formula  symmetry  system  theory  remark  result
BaMgAg  I4/mmm  (100) surface, 4.7 Å film  r2SCAN  -  electron work function 2.49 eV
ordered CdSe0.6Te0.4(010)  No. 160  8.8 Å thick film  HSE06  -  ionization potential 6.03 eV
CoPtSi  F-43m  (110) surface, 3.9 Å film  r2SCAN  -  total magnetic moment per atom 0.47 μB per atom
FeCoNi6  No. 63  -  EAM (force field)  -  bulk modulus B 172 GPa
Sc2RuBi(110)  No. 123  9.2 Å thick film  EV93  -  calculated bandgap 0.00 eV
Ta2MoFe(110)  No. 225  8.8 Å thick film  PBEsol  -  E_surf 3.00 J m-2
IrSn2(311)  No. 225  3.8 Å thick film  r2SCAN  -  electron work function 4.30 eV
Y2Sc5AlN8  No. 12  point defect C_N (next to 4 Sc and 2 Y), 1 out of 16  HSE06  doubtful: it includes the strain energy of another functional's geometry  ΔE_sub 4.19 eV